r2SCAN predicts that an O atom (bonded to 3 In and 1 Zn; 3.78 Å from the defect) at interstitial H (charge +1; as a hydroxyl; nearest metals In at 2.5 Å, Zn at 2.5 Å, Zn at 2.8 Å, In at 2.9 Å and In at 3.0 Å) in In-Ga-Zn oxide (amorphous, 3:2:1 metal atomic ratio) (remark: not checked against measurements; a learned potential made the glass; without the cell's charged background, about 0.2 eV higher per unit of positive charge; with the core hole its sign may differ) has an initial-state O 1s binding energy relative to the average for oxygen in the defect-free film of 0.61 eV and an initial-state O 1s core-level binding energy shift relative to the same atom in the defect-free structure of 0.23 eV.
r2SCAN predicts that an O atom (bonded to 2 In and 2 Zn; 2.68 Å from the defect) at interstitial H (charge -1; as H on metal; nearest metals Zn at 1.7 Å, Zn at 1.8 Å, In at 2.9 Å, Zn at 3.0 Å and Zn at 3.2 Å) in indium zinc oxide (amorphous, 1 In per 2 Zn) (remark: not checked against measurements; a learned potential made the glass; usually not the lowest form at this charge; without the cell's charged background, about 0.2 eV higher per unit of positive charge; with the core hole its sign may differ) has an initial-state O 1s binding energy relative to the average for oxygen in the defect-free film of -0.15 eV and an initial-state O 1s core-level binding energy shift relative to the same atom in the defect-free structure of -0.30 eV.
r2SCAN gives an O atom (bonded to 2 In and 1 Ga; 3.31 Å from the defect) at an O vacancy with one H 3.4 Å away (charge -1; as H on metal; the missing O was bonded to 3 In and 1 Ga; the metals nearest to the vacant site are In at 1.5 Å, In at 2.0 Å, Ga at 2.2 Å, In at 3.3 Å and Ga at 3.6 Å) in amorphous In-Ga oxide (In:Ga = 1:1) (remark: not checked against measurements; a learned potential made the glass; metals trap two of the electrons, and in HSE06 such forms are almost never as stable as charge +1; without the cell's charged background, about 0.2 eV higher per unit of positive charge; with the core hole its sign may differ) an initial-state O 1s binding energy relative to the average for oxygen in the defect-free film of -0.44 eV and an initial-state O 1s core-level binding energy shift relative to the same atom in the defect-free structure of -0.24 eV.
r2SCAN predicts that an O atom (bonded to 3 Ga; 2.70 Å from the defect) at interstitial H (charge -1; as a hydroxyl; nearest metals Ga at 2.3 Å, Ga at 2.4 Å, Ga at 2.6 Å, Zn at 2.7 Å and Ga at 3.1 Å) in amorphous Ga-Zn oxide (Ga:Zn = 5:1) (remark: not checked against measurements; a learned potential made the glass; metals trap two of the electrons; without the cell's charged background, about 0.2 eV higher per unit of positive charge; with the core hole its sign may differ) has an initial-state O 1s binding energy relative to the average for oxygen in the defect-free film of 0.47 eV and an initial-state O 1s core-level binding energy shift relative to the same atom in the defect-free structure of -0.19 eV.
r2SCAN predicts that an O atom (bonded to 1 In and 2 Ga; 3.17 Å from the defect) at an O vacancy (charge 0; the missing O was bonded to 1 In and 2 Ga; nearest metals Ga at 1.6 Å, In at 1.7 Å, Ga at 1.9 Å, Ga at 3.0 Å and Ga at 3.4 Å) in indium gallium oxide (amorphous, 1 In per 2 Ga) (remark: not checked against measurements; a learned potential made the glass; with the core hole its sign may differ) has an initial-state O 1s binding energy relative to the average for oxygen in the defect-free film of 0.47 eV and an initial-state O 1s core-level binding energy shift relative to the same atom in the defect-free structure of -0.15 eV.
r2SCAN predicts that an O atom (bonded to 1 Ga and 3 Zn; 2.87 Å from the defect) at interstitial H (charge -1; as H on metal; nearest metals Zn at 1.7 Å, Zn at 1.7 Å, Ga at 2.9 Å, Zn at 3.2 Å and Zn at 3.2 Å) in gallium zinc oxide (amorphous, 1 Ga per 5 Zn) (remark: not checked against measurements; a learned potential made the glass; usually not the lowest form at this charge; without the cell's charged background, about 0.2 eV higher per unit of positive charge; with the core hole its sign may differ) has an initial-state O 1s binding energy relative to the average for oxygen in the defect-free film of 0.15 eV and an initial-state O 1s core-level binding energy shift relative to the same atom in the defect-free structure of -0.40 eV.
r2SCAN gives an O atom (bonded to 3 Ga; 3.58 Å from the defect) at an O vacancy (charge 0; the missing O was bonded to 3 Ga; nearest metals Ga at 1.5 Å, Ga at 1.8 Å, Ga at 2.4 Å, Ga at 2.9 Å and In at 3.6 Å) in amorphous In-Ga oxide (In:Ga = 1:5) (remark: not checked against measurements; a learned potential made the glass; with the core hole its sign may differ) an initial-state O 1s binding energy relative to the average for oxygen in the defect-free film of -0.18 eV and an initial-state O 1s core-level binding energy shift relative to the same atom in the defect-free structure of -0.16 eV.
r2SCAN predicts that an O atom (bonded to 1 In and 2 Ga; 2.78 Å from the defect) at interstitial H (charge +1; as a hydroxyl; nearest metals Ga at 2.4 Å, Ga at 2.5 Å, Ga at 2.5 Å, Zn at 2.6 Å and In at 3.1 Å) in amorphous In-Ga-Zn oxide (In:Ga:Zn = 1:3:2) (remark: not checked against measurements; a learned potential made the glass; without the cell's charged background, about 0.2 eV higher per unit of positive charge; with the core hole its sign may differ) has an initial-state O 1s binding energy relative to the average for oxygen in the defect-free film of -0.01 eV and an initial-state O 1s core-level binding energy shift relative to the same atom in the defect-free structure of 0.28 eV.
r2SCAN gives an O atom (bonded to 1 In, 1 Ga and 1 Zn; 3.32 Å from the defect) at interstitial H (charge -1; as H on metal; nearest metals Zn at 1.6 Å, In at 2.6 Å, Zn at 2.7 Å, Ga at 3.1 Å and Zn at 3.1 Å) in In-Ga-Zn oxide (amorphous, 5:1:6 metal atomic ratio) (remark: not checked against measurements; a learned potential made the glass; usually not the lowest form at this charge; includes a lasting rearrangement of the glass; without the cell's charged background, about 0.2 eV higher per unit of positive charge; with the core hole its sign may differ) an initial-state O 1s binding energy relative to the average for oxygen in the defect-free film of -0.07 eV and an initial-state O 1s core-level binding energy shift relative to the same atom in the defect-free structure of 0.21 eV.
r2SCAN gives an O atom (bonded to 2 In and 2 Zn; 3.94 Å from the defect) at an O vacancy (charge +2; the missing O was bonded to 2 In, 1 Ga and 1 Zn; nearest metals Zn at 2.3 Å, Ga at 2.3 Å, In at 2.4 Å, In at 2.4 Å and Zn at 3.7 Å) in a-InGaZnO4 (cooling rate 3 K/ps) (remark: not checked against measurements; a learned potential made the glass; without the cell's charged background, about 0.2 eV higher per unit of positive charge; with the core hole its sign may differ) an initial-state O 1s binding energy relative to the average for oxygen in the defect-free film of -0.02 eV and an initial-state O 1s core-level binding energy shift relative to the same atom in the defect-free structure of -0.10 eV.
r2SCAN gives an O atom (bonded to 1 Ga and 2 Zn; 2.46 Å from the defect) at an O vacancy holding two H (charge +2; as one H on metal and a hydroxyl; the missing O was bonded to 2 Ga and 1 Zn; nearest metals Ga at 1.8 Å, Ga at 1.9 Å, Zn at 3.2 Å, Ga at 3.4 Å and Ga at 3.5 Å) in gallium zinc oxide (amorphous, 2 Ga per 1 Zn) (remark: not checked against measurements; a learned potential made the glass; without the cell's charged background, about 0.2 eV higher per unit of positive charge; with the core hole its sign may differ) an initial-state O 1s binding energy relative to the average for oxygen in the defect-free film of -0.03 eV and an initial-state O 1s core-level binding energy shift relative to the same atom in the defect-free structure of 0.46 eV.
r2SCAN predicts that an O atom (bonded to 4 In; 3.28 Å from the defect) at interstitial H (charge +1; as a hydroxyl; nearest metals Ga at 2.5 Å, In at 2.6 Å, In at 2.6 Å, In at 2.9 Å and In at 3.1 Å) in amorphous In-Ga-Zn oxide (In:Ga:Zn = 5:1:3) (remark: not checked against measurements; a learned potential made the glass; without the cell's charged background, about 0.2 eV higher per unit of positive charge; with the core hole its sign may differ) has an initial-state O 1s binding energy relative to the average for oxygen in the defect-free film of 0.47 eV and an initial-state O 1s core-level binding energy shift relative to the same atom in the defect-free structure of 0.16 eV.